DFT results

Task: estimate the transition-state theory on optB88-vdW//r2SCAN+rVV10 result for the reaction MoO2Cl2 → MoO2Cl* + Cl* at a full inhibitor layer of 1-hexyne (bound by BuCCH → C6H9* + ½ H2; 5.6 per nm²) on TiN (100), bare (lateral cell area 1.78 nm², under 10 Pa of gas) (remark: not checked against measurements; from a constrained structure, not a true saddle; the top may be a constrained point on the way into the layer; with estimated vibrations).
Answer: Arrhenius activation energy of the reaction from the adsorbed state at 400 °C 0.75 eV, log k (base 10, k in s⁻¹) for the surface reaction from the adsorbed state at 400 °C 6.5, decadic logarithm of the reverse reaction rate constant, k in s⁻¹, at 400 °C -5.2 and log10 of the reaction probability per surface collision at 400 °C -6.5